Calculations on ZrSc2Ir6Co3 (C2/m) with DFT (LDA) yield a net magnetic moment of 0.16 μB/atom. With DFT-PBEsol, we obtain for a thin film exposing the (110) face of CrTi2Te4 (about 7 Å thick (on the ordered crystal's own axes), with Se for the outermost Te) a net magnetic moment of 0.53 μB/atom. Calculations on Fe5Co6Al (Immm) with HSEsol yield a net magnetic moment of 2.08 μB/atom. Calculations on a (10-10)-oriented surface of Sc2TiZn6 (P6/mmm) (19.2 Å film) with DFT-HSE06 yield a net magnetic moment of 0.22 μB/atom. Calculations on a (10-10)-oriented surface of TaCrAlC (P6_3mc) (10.3 Å film) with DFT-r2SCAN yield a net magnetic moment of 0.51 μB/atom. With DFT-PBEsol, we obtain for IrNi6Cu (Fmmm) a net magnetic moment of 0.39 μB/atom. Calculations on a (11-20)-oriented surface of CsEuS2 (R-3m) (4.1 Å film) with SCAN+rVV10 yield a net magnetic moment of 1.50 μB/atom. With BEEF-vdW, we obtain for HfCrAl4 (Pmma) a net magnetic moment of 0.19 μB/atom.